Calculated properties

SrCaMg4O6 (space group C2/m) / HSE06+BSE / refractive index at 589 nm including excitonic effects 1.936
Ca$_{2}$I$_{6}$Mn, S$_{\mathrm{I}}$ defect in a sheet, 1 of 24 replaced / r²SCAN+rVV10 (remark: doubtful: it includes the strain energy of another functional's geometry) / energy of substitution 1.41 eV